Simulation summary

| Crystal | Theory | Remark | Result |
|---|---|---|---|
| PtSn(101̄1) [P6₃/mmc] grown on Ti₂Se(010) [Pnnm] | r²SCAN+rVV10 | - | interfacial work of separation 2.84 J m-2; minimum atom–atom distance between film and substrate 2.49 Å; Φ(film) − Φ(substrate) 1.16 eV |
| I-42d AgInS2(101) on I-42d ZnSnP2(101), fit 2 | HSE06 hybrid DFT | this method missed its lab check | VBM of the film relative to the substrate -0.32 eV; CBM of the film relative to the substrate -0.58 eV |
| a-Si₃N₄/MoS₂ monolayer gate stack | dielectric-dependent PBE0 | a learned potential made the glass; this method failed its lab check | calculated band gap of the dielectric 4.655 eV |
| 1L-TeO₂/1L-SnS | r²SCAN+rVV10 with HSE06 band edges | this method failed a lab check: barrier for holes | VBM of the bottom layer relative to the top layer 1.550 eV |
| Cr on ZnO(10-10) | r2SCAN meta-GGA | - | interface energy per unit area 1.38 J m-2 |
| NiO(100) [Fm3̄m] grown on GeTe(112̄0) [R3m] | r²SCAN+rVV10 | - | interfacial work of separation 0.68 J m-2; minimum atom–atom distance between film and substrate 2.83 Å; interface dipole Δ 0.13 eV |
| AlGaN₂(010) [Pmc2₁] [wurtzite (10-10)] grown on Si₂N₂O(110) [Cmc2₁] | r²SCAN+rVV10 | - | interfacial work of separation 1.63 J m-2; minimum atom–atom distance between film and substrate 1.76 Å; interface dipole Δ -0.52 eV |
| MgO(100) [Fm3̄m] grown on WSi₂(001) [I4/mmm] | r²SCAN+rVV10 | this method missed its lab check | optical dielectric constant of the film along the surface normal 3.02 |